Compound	System	Functional	Remark	Conductivity effective mass along a for the undoped host with rigid bands filled to the same electron concentration [mₑ]	Optical effective mass along b of the undoped host in the rigid-band approximation at the same electron concentration [mₑ]	Electron optical mass parallel to c for the rigid-band host at equal carrier concentration [mₑ]
MgZnO2 (Pmc21) with Al on 3.12% of the Mg sites (6.6×10²⁰ cm⁻³)	ordered alloy, periodic array of neutral dopants, at the undoped r2SCAN lattice, no spin-orbit coupling	TASK on r²SCAN geometries	the same calculation in HSE06 missed its lab check	0.446	0.473	0.458
MgZnO$_{2}$ (Pmc2₁) with 3.12% Al on the Zn site, 6.6×10²⁰ Al atoms/cm³	ordered alloy phase, periodic dopants in the neutral charge state, undoped r2SCAN lattice vectors, spin-orbit effects omitted	r2SCAN	the same calculation in HSE06 missed its lab check	0.429	0.448	0.439